First-principles data

GaN, Li–Sn complex (Li_Ga–Sn_Ga), charge 0, spin 1/2, about C1 symmetry, nucleus: Ga with 4 N at 1.92 to 1.95 Å, 1.95 Å from the atom with the most spin; DFT-HSE06; quadrupole coupling eQVzz/h of ⁶⁹Ga 14.7 MHz; field-gradient asymmetry η 0.65; net spin on the atom (in its Voronoi cell) -0.004 electrons; net s spin on the atom (in its PAW sphere) -0.005 electrons; net p spin on the atom (in its PAW sphere) -0.011 electrons; net d spin on the atom (in its PAW sphere) 0.010 electrons